DFT results

DFT-r2SCAN gives hexagonal LaCuAl (space group P6̄2m, no. 189) an unscreened Drude plasma energy of 2.40 eV, a lowest bare plasma energy over all polarisations of 2.01 eV, a lowest plasmon energy ħω_pl of 12.80 eV, a −ε1/ε2 at 633 nm of 0.11, an opaque-surface solar absorptance α_sol of 39 % and a visible light transmittance of a 10 nm film of 20 %. DFT-r2SCAN predicts that monoclinic LiLaP₄O₁₂ (space group C2/c, no. 15) has a La NQCC (absolute value) of 31.5 MHz and a highest La NQR frequency of 6.66 MHz. DFT-r2SCAN predicts that Zr3Zn4In2 (space group C2/m) has an elastic stiffness constant C11 of 206 GPa, an elastic stiffness constant C12 of 68.3 GPa, an elastic stiffness constant C13 of 47.0 GPa, an elastic stiffness constant C22 of 208 GPa, an elastic stiffness constant C23 of 63.6 GPa and an elastic stiffness constant C33 of 204 GPa. DFT-r2SCAN gives hexagonal BaZrZn₄ (space group P6/mmm, no. 191) a lightness (L*) of 78, a CIELAB a* of -2, a CIELAB b* (+ yellow, − blue) of 2 and a CIELAB chroma C* of 3.